Computed values

Compound, Space group, System, expt., Theory, Remark, Result
Al3 C5 Nb3, "P6_3/mmc, no. 194", -, -, PET-MAD-S 1.6 (machine-learned potential), without LO-TO splitting, ω_max(Γ) 870 1/cm
tungsten(VI) oxide, "Cmcm, no. 63", -, "WO3 (P21/c): formation enthalpy = -201.45 kcal/mol (298 K, yellow form)", PBE, -, ΔEf -2.17 eV per atom
Ge4 Ta1 Ti1, "F222, no. 22", -0.5% (100) biaxial strain, -, MACE-MPA-0 (machine-learned potential), -, cell volume per atom 16.0 Å^3/atom
TaSnS3Se, -, sheet, -, PBE, doubtful, E_vac − EF 5.35 eV